formula; system; functional; remark; maximum stable charge state, q_max [e]; lower limit of the stable charge states [e]
orthorhombic Ta3N5; Al_Ta, Wyckoff position 8f, coordinated by 6 N at 2.09 Å on average; HSE06 hybrid DFT; -; 2; -2
4H-SiC; Na_i; r2SCAN with HSE06 band edges; a lower state may be missing; 1; 0.00